Calculations on the reaction N-H* + Ru(C6H6)(chd) → N-Ru(chd)(C6H6·H)* (Ru(C6H6)(chd) = (benzene)(1,3-cyclohexadiene)ruthenium) on amorphous Si3N4 with 4.3×10¹⁴ cm⁻² NH2 and 4.3×10¹⁴ cm⁻² NH (1.16 nm² slab cell, gas phase at 10 Pa) with transition-state theory on rev-vdW-DF2//r2SCAN+rVV10 (remark: this method missed its lab check on sticking probabilities; a lower path may exist; its edge-sharing tetrahedra may be unusually reactive; one patch of a glass that a learned potential made; the slab has a lower form; with estimated vibrations) yield a log10[k(250 °C)/s⁻¹] for the adsorbed precursor state reacting of -3.6. With r2SCAN ΔSCF on r2SCAN+rVV10 geometries, we obtain for an O atom (in ClMoO2; bonded to Mo; one of 2 alike) of the adsorbed product of the step Si-H* + MoO2Cl2 → Si-MoO2Cl* + HCl on hydrogen-terminated silicon (110) with one hydrogen atom on each outermost silicon atom (surface coverage 0.80 nm⁻²) (remark: not checked against measurements; the product may have lower forms) an O 1s initial-state shift vs. Mo-bound O in MoO2Cl2(g) of -0.76 eV. Calculations on C_i in monoclinic HfO2 in P2_1/c (spin state with total moment 1 μB for defect charge +1 and 0 μB for defect charge 0) with DD-r2SCAN yield a (+/0) donor level above the valence band of 4.20 eV and a (+/0) donor level below the conduction band of 2.38 eV. With r2SCAN-D4//ωB97X-D3(BJ), we obtain for the gas-phase dissociative ionization e⁻ + WOF4(NHMe2) → WOF4 + HNMe2⁺ + 2 e⁻ (remark: not checked against measurements) a thermochemical threshold E_th(0 K) of 9.14 eV. Calculations on the aqueous reaction in which the HO2⁻ anion oxidizes the silicon–germanium bond of the SiGe model cluster SiH3-GeH3 (reactants plus 3 explicit H2O, etchant conc. 1 M, multistep oxidative route) with ωB97M-V/SMD//B3LYP-D4 (remark: this method missed its lab check) yield a G_rel of the reactant complex (RC) at 25 °C, with the infinitely separated reactants set to zero of 17.5 kJ/mol, a relative Gibbs energy of TS1 (Si-O formation, 25 °C, separated reactants taken as zero) of 33.8 kJ/mol, a relative Gibbs energy of the intermediate adduct (25 °C, separated reactants taken as zero) of 14.5 kJ/mol, a Gibbs free energy of TS2 (Ge–O bond formation, Si–Ge and O–O bond cleavage) relative to the separated reactants at 25 °C of 48.5 kJ/mol and a ΔG_PC relative to isolated reactants (T = 25 °C) of -422.8 kJ/mol. With PBE0-D3(BJ), we obtain for the gas-phase reaction HfMe4 → HfMe3 + Me (remark: not checked against measurements) a bond strength as the dissociation enthalpy at T = 298 K of 330.2 kJ/mol and an entropy of reaction, ΔS_rxn (T = 298 K, P = 1 bar) of 155 J/(mol K). With r2SCAN meta-GGA, we obtain for a free-standing 0.75 nm thick (100) film of RuAl in Pm-3m (5 atomic layers, both faces Al-terminated, with 5.6 O atoms/nm² adsorbed in an ordered layer on the top face, 300 K, current along [011]) (remark: not checked against measurements) a G_ball/W (ΔE_F = -0.2 eV) of 5.84 G₀/nm, a G_ball/W (ΔE_F = -0.1 eV) of 5.85 G₀/nm, a G_ball/W (ΔE_F = +0.1 eV) of 4.73 G₀/nm and a G_ball/W (ΔE_F = +0.2 eV) of 4.12 G₀/nm. With DFT (PBEsol), we obtain for Mn at the Σ5 (001) twist grain boundary in fcc Rh (substituting for Rh, 1.38 solute atoms per nm²) a magnetic moment of the Mn solute of 3.49 μ_B. Calculations on an isolated pair of neutral He and Ni atoms (lowest electronic state found, spin-unrestricted) with scalar-relativistic r2SCAN yield a net number of unpaired spins at a separation of 1.2 Å of 0.00, a net number of unpaired spins at a separation of 1.5 Å of 2, a net number of unpaired spins at a separation of 1.6 Å of 2, a net number of unpaired spins at a separation of 1.8 Å of 2, a net number of unpaired spins at a separation of 2 Å of 2 and a net number of unpaired spins at a separation of 2.2 Å of 2. With RPBE//rev-vdW-DF2, we obtain for the reaction MoBr* → Mo* + Br* on Si-terminated tetragonal MoSi2(112) precovered with 12.1 O per nm² (1.24 nm² cell) (remark: the surface itself rearranges; the layer rearranges into a higher form than its reference, and a lower one may exist; the layer has a lower arrangement that the search missed; may include a further rebuilding of the surface) a barrier height from the adsorbed reactant to the transition state of 0.20 eV. With ωB97M-V/SMD//B3LYP-D4, we obtain for transition state 3 in the aqueous-phase Ge–Si scission of the SiGe model cluster GeH(OH)2-SiH3 by HF (3 further explicit waters, etchant at 1 mol/L, associative path; at this point: 2 H transfers) an IAO charge on the central Ge atom of 1.56 e and a leaving-silicon IAO charge of -0.10 e. Calculations on the gas-phase ligand-exchange reaction MoO2Br2 + Al(CH3)2Cl → MoO2BrCl + Al(CH3)2Br with collision-limit rate theory on ωB97M-V//ωB97X-D3(BJ) (remark: not checked against measurements; no saddle was found, and the real rate may be far lower) yield an upper bound on log10(k_∞/cm³ molecule⁻¹ s⁻¹) at 100 °C of -10.2, an upper bound on log10(k_∞/cm³ molecule⁻¹ s⁻¹) at 200 °C of -10.0, an upper bound on log10(k_∞/cm³ molecule⁻¹ s⁻¹) at 300 °C of -9.9 and an upper bound on log10(k_∞/cm³ molecule⁻¹ s⁻¹) at 400 °C of -9.8. With LAK + Landauer transport, we obtain for interstitial B at the Σ7 (321)[-111] symmetric tilt grain boundary in CsCl-type NiAl (1.09 solute atoms per nm²) (remark: the same calculation in r2SCAN missed its lab check on pure metals' clean boundaries; may not be converged) a Δγ_GB (specific resistance change from the clean GB) of 0.053 fΩ m², an area-normalized resistance of 0.844 fΩ m², a mean electron reflectivity of 46.8 % and a Landauer conductance per unit cross-sectional area of 0.5548 ×10¹⁵ S/m². Calculations on a Ga atom (bonded to 4 O; 3.37 Å from the defect) at interstitial H (charge +1; as a hydroxyl; nearest metals Ga at 2.4 Å, Zn at 2.5 Å, In at 2.7 Å, Ga at 2.8 Å and In at 3.1 Å) in amorphous InGaZnO4 with LAK on r2SCAN geometries (remark: such values missed their lab check; a learned potential made the glass) yield a C_Q(⁷¹Ga) of 28.9 MHz. With DFT (PBEsol), we obtain for a 2-atom Au cluster on bare GaN(10-10) (unreacted with the surface) (remark: the same calculation in r2SCAN+rVV10 missed its lab check) an energy of the heaped or upright form less the flat-lying form of 0.75 eV. Calculations on a single gas-phase pair of neutral B and S atoms (lowest electronic state found, relative to the separated-atom limit) with scalar-relativistic Hartree-Fock (remark: not checked against measurements) yield a potential energy of interaction with the atoms 1.3 Å apart of -0.576 eV and a potential energy of interaction with the atoms 1.4 Å apart of -2.791 eV. Calculations on InAs (F-43m) with Cd on 6.25% of the In sites (1.1×10²¹ cm⁻³) (periodic array of neutral dopants, at the undoped r2SCAN+rVV10 lattice, no spin-orbit coupling) with r2SCAN meta-GGA (remark: not checked against measurements) yield a hole–dopant coupling strength (RMS matrix element × cell volume, Δk = 0.73 Å⁻¹, 0.26 eV from the VBM) of 67 eV Å³. Calculations on SiCl3CH2CHCH2 adsorbed on Co/Si-terminated CoSi(100) with rev-vdW-DF2 (remark: this method missed its lab check; an adsorbed state has a lower form, perhaps behind a barrier) yield an energy of adsorption (negative = exothermic) of -1.62 eV and a ΔE_form (ref. CH4(g), SiH4(g), HCl(g), H2(g)) of -1.19 eV. Calculations on the reaction between adsorbed CpTiCl3 and adsorbed AlH2 to form adsorbed CpTiCl2 and AlH2Cl on γ-TiAl(110) with Al termination with harmonic transition-state theory on rev-vdW-DF2 (remark: this method missed its lab check on barriers) yield a 200 °C forward rate constant per site at unit coverages, log10(k/s⁻¹) of 9.4, a 300 °C forward rate constant per site at unit coverages, log10(k/s⁻¹) of 9.9 and a 400 °C forward rate constant per site at unit coverages, log10(k/s⁻¹) of 10.3. Calculations on tricarbonyl(2,3-dimethylbutadiene)ruthenium adsorbed on a-Ta2O5 slab with 4.7 surface OH per nm² (slab cell with a surface area of 1.27 nm²) with HSE06-D3(BJ)//r2SCAN+rVV10 (remark: not checked against measurements; one patch of a glass that a learned potential made; the slab has a lower form) yield a molecular ΔE_ads (negative for binding) of -1.34 eV. With r2SCAN meta-GGA, we obtain for Si_Ga in monoclinic Ga2O3 (q = +1, 4-coordinate Ga site, point group Cs) an average Si–O bond length over 4 bonds to the defect Si of 1.653 Å and a total magnetic moment (spin contribution) of 0 μ_B. Calculations on a short-circuited NbN(111)/Hf0.5Zr0.5O2(001)/NbN(111) capacitor with a polar Pca2_1 film and N-terminated electrodes (8 cation layers, ordered alloy, rock-salt NbN strained to match the film, abrupt interfaces, single domain, polarization referenced to cubic fluorite) with RPBE on r2SCAN+rVV10 geometries (remark: the same calculation in r2SCAN+rVV10 missed its lab check; an electrode reconstructed; includes any change in the interface's bonding) yield a change in electron barrier height on polarisation reversal (pointing away from the electrode minus towards it) of -1.30 eV. Calculations on an H atom (neighbours Ga at 1.83 Å (which has 4 O); nearest O at 2.64 and 2.74 Å; H at 0.908 Å) at an O vacancy holding two H (charge +1; as H2; the missing O was bonded to 1 In and 2 Ga; nearest metals Ga at 2.1 Å, In at 2.5 Å, Ga at 2.6 Å, Ga at 2.9 Å and Ga at 3.4 Å) in a-In–Ga–Zn–O with cation ratio In:Ga:Zn = 1:4:1 with r2SCAN meta-GGA (remark: a learned potential made the glass; this form is never the stable one in HSE06) yield an integrated s spin density within the atom's PAW sphere of 0.031 electrons. Calculations on hexagonal MgAu2Ga in P6_3/mmc (at the r2SCAN equilibrium geometry) with PBEsol + Boltzmann transport with a constant mean free path (remark: not checked against measurements) yield a three-axis average of the transverse orbital MR at a field-mean free path product of 100 T nm of 1.9 %, a three-axis average of the transverse orbital MR at a field-mean free path product of 1000 T nm of 42 %, an orbital magnetoresistance with field parallel to current (average of three axes, B times mean free path = 100 T nm) of 0.71 % and an orbital magnetoresistance with field parallel to current (average of three axes, B times mean free path = 1000 T nm) of 13 %. Calculations on the reaction C2H3O2* + H2 → AcOH + H* at a full inhibitor layer of acetic acid (bound by AcOH + OH* → C2H3O2* + H2O; 5.7 per nm²) on OH-terminated wz-CoO(0001), 5.7 bridge-bonded OH per nm², a model for cobalt's native oxide (1.40 nm² slab cell, gas phase at 10 Pa) with transition-state theory on optB88-vdW//r2SCAN+rVV10 (remark: r2SCAN+rVV10 missed its lab check on layers' densities and losses; a higher saddle may lie on the way; the saddle may be that of another motion; the top comes before the co-reactant splits; this method nearly closes the oxide's gap) yield a log10(r_net / s⁻¹) per site at 150 °C, competing reactions neglected of -13.7, a log10(r_net / s⁻¹) per site at 250 °C, competing reactions neglected of -9.6, a log10(r_net / s⁻¹) per site at 350 °C, competing reactions neglected of -6.8 and a log10(r_net / s⁻¹) per site at 450 °C, competing reactions neglected of -4.9. With r2SCAN on r2SCAN+rVV10 geometries, we obtain for a Si atom (bonded to 3 Cl and Si, and to O and Ru of the surface) of intact adsorbed Si2Cl6 on Ru(0001), with a quarter layer of O in hcp hollows (2×2) (coverage 0.99 per nm²) (remark: at best metastable, as a reacted form is lower) an initial-state Bader charge of Si (no core hole) of 2.12 e, a Bader charge on Si in the core-hole state, including the charge of the hole of 1.31 e and an adsorbate Bader electron gain in the core-hole state (overstates charge transfer) of 1.06. Calculations on gaseous NbF2Cl2 (name: dichlorodifluoroniobium) with ωB97M-V without VV10//ωB97X-D3(BJ) (remark: not checked against measurements) yield an average static electronic dipole polarizability of 10.1 Å^3. Calculations on the reaction CF3COOH → C2HO2F3(CH3)* (in which the surface's Si-C bond parts, with what it took from the surface in brackets) on methylated a-SiO2 (SiOCH model) with 2.8 Si-CH3 and 1.4 OH per nm² (slab cell with a surface area of 1.45 nm²) with HSE06-D3(BJ)//r2SCAN+rVV10 (remark: not checked against measurements; one patch of a glass that a learned potential made; the slab may have a lower form) yield a reaction energy to the adsorbed products, relative to the separated reactants of -1.62 eV. Calculations on the gas-phase reaction MoCl4(NMe2) → MoCl4 + NMe2 with a collision-limit estimate on CCSD(T)//PBE0-D3(BJ) (remark: not checked against measurements) yield a log10 k_∞ (s⁻¹), upper bound, 200 °C of -2.6, a log10 k_∞ (s⁻¹), upper bound, 300 °C of 1.0 and a log10 k_∞ (s⁻¹), upper bound, 400 °C of 3.6. With r2SCAN+rVV10, we obtain for wurtzite Al0.75Sc0.25N with Hf on 6.25% of the cation sites and compensating vacancies on 2.08% of the cation sites ((0001) film at +2% biaxial strain, one quasi-random Al32Sc12Hf3N48 cell) a mean Z* of Al normal to the c axis of 2.65 e, an average Born effective charge of Al, ∥ c of 2.83 e, a mean Z* of Sc normal to the c axis of 2.98 e, an average Born effective charge of Sc, ∥ c of 3.46 e, a mean Z* of Hf normal to the c axis of 3.63 e and an average Born effective charge of Hf, ∥ c of 4.61 e. With r2SCAN meta-GGA, we obtain for a C dangling bond (backed by three C, a C on a Si site of the top layer) near the interface of SiO2 on the polar faces of 4H-SiC (model 4) (0.9 Å into the 4H-SiC from interface 1, the Si face, (0001), of 4H-SiC against SiO2, total charge +1, reaction: C-H + H on an anion → bare C + H2) (remark: one path at one site in one model; the same calculation in HSE06 missed its lab check) an energy of the transition state relative to the neutral dangling bond alone, H2 in the gas and a hole at the valence edge of 4H-SiC of 0.00 eV and an energy of the final state relative to the neutral dangling bond alone, H2 in the gas and a hole at the valence edge of 4H-SiC of -0.99 eV. With r2SCAN with HSE06 band edges, we obtain for F_O in wurtzite BeO (chemical potentials referenced to the elemental phases) (remark: not checked against measurements) a formation energy for E_F in the middle of the band gap of 1.45 eV and a defect charge state q (E_F at midgap) of 1 e.